Computed values

Q: What does r2SCAN give for In substituting for Ta in amorphous TaB2 (mean value over the sites sampled) (remark: not checked against measurements; a learned potential made the glass; sites were chosen for an easy hop of the host's atom)?
A: The E_b(solute–V_Ta), neighbouring pair, positive for attraction is 0.51 eV.

Q: What does PBEsol on r²SCAN geometries give for In on Ta's site in amorphous Ta39Al14N47 (mean over sites) (remark: not checked against measurements; a learned potential made the glass; some hops don't start from their lowest state; sites were chosen for an easy hop of the host's atom)?
A: The E_b(solute–V_Ta), neighbouring pair, positive for attraction is 0.00 eV, the E_m into a neighbouring V_Ta is 0.32 eV and the vacancy-hop activation energy relative to Ta self-diffusion (migration barrier difference minus binding energy) is -1.48 eV.